{"compound": "CsCl-type FH₄N", "system": "under +4.5% shear between [110] and [001]", "method": "r²SCAN", "wavenumber of the lowest-lying optical phonon at the Brillouin zone centre (negative if imaginary) [cm^-1]": 218.0}
{"compound": "CsKNaSb", "space_group": "#164", "method": "r²SCAN", "wavenumber of the lowest-lying optical phonon at the Brillouin zone centre (negative if imaginary) [cm^-1]": 35.83}
{"compound": "B19 PtTi", "system": "(001) in-plane biaxial strain of +1%", "method": "MACE-MPA-0 (machine-learned potential)", "wavenumber of the lowest-lying optical phonon at the Brillouin zone centre (negative if imaginary) [cm^-1]": 63.09}
{"compound": "Mo₃S₄SeTe", "space_group": "#8", "system": "under 4 GPa pressure", "method": "rVV10", "wavenumber of the lowest-lying optical phonon at the Brillouin zone centre (negative if imaginary) [cm^-1]": 94.33}